{"formula": "CoFe3", "sg": "Cmme", "xc": "r2SCAN", "mean Bader charge (Fe) [e]": 0.02, "mean Bader charge (Co) [e]": -0.07}
{"formula": "6H-AlCaSi", "sg": "P6_3/mmc", "xc": "r2SCAN", "mean Bader charge (Ca) [e]": 1.36, "mean Bader charge (Al) [e]": 1.19, "mean Bader charge (Si) [e]": -2.55}